Computed values

Compound	Case	Theory	Remark	Change in standard Gibbs free energy at 25 °C [kJ mol⁻¹]
the aqueous conversion of [Ru(C6H5O7)(H2O)3]⁻ (octahedral, singlet, ligand bound by 1 alcohol OH and 2 carboxyl O, protonated at coordinated alcohol O) to [Ru(C6H5O7)(H2O)4]⁻ (octahedral, singlet, ligand bound by 1 alcohol OH and 1 carboxyl O, protonated at coordinated alcohol O)	balanced by liquid water; ligand, in any protonation state: citrate	LC-ωPBE-D3(BJ)/SMD//B3LYP-D4 with no outer waters	not checked against measurements	33.9